{"formula": "Re", "sg": "P63/mmc", "case": "dissolved Bi", "xc": "PBEsol on r2SCAN geometries", "remark": "the same calculation in r2SCAN missed its lab check on differences between solutes", "equilibrium activation energy of diffusion by vacancies, from its most stable site [eV]": 4.75}
{"formula": "reduced-density amorphous InGaZnO4 (ρ = 5.53 g cm⁻³)", "case": "In atom (neighbours O at 2.12, 2.15 and 2.17 Å; H at 1.78 Å; nearest metal Ga at 3.34 Å; 1.78 Å from the defect) at an O vacancy with one H 2.6 Å away (charge 0; as H on metal; the missing O was bonded to 4 In; the metals nearest to the vacant site are In at 2.1 Å, In at 2.2 Å, In at 2.6 Å, In at 2.7 Å and Ga at 3.6 Å)", "xc": "LAK on r2SCAN geometries", "remark": "a learned potential made the glass; this form is never the stable one in HSE06", "net s spin on the atom (in its PAW sphere) [electrons]": 0.022, "net p spin on the atom (in its PAW sphere) [electrons]": 0.065, "net d spin on the atom (in its PAW sphere) [electrons]": 0.008}